Fe$_7$Ta$_6$ mu phase; r²SCAN; volume per atom 14.3 Å³ per atom
Bi$_2$Cd (P2$_1$/c); r2SCAN+rVV10; volume per atom 30.6 Å³ per atom
TaZrPbTlO$_6$ (R3m); HSE; volume per atom 13.9 Å³ per atom
PbPt$_2$Zr$_6$ (I4/mcm); GGA-PBEsol; volume per atom 21.0 Å³ per atom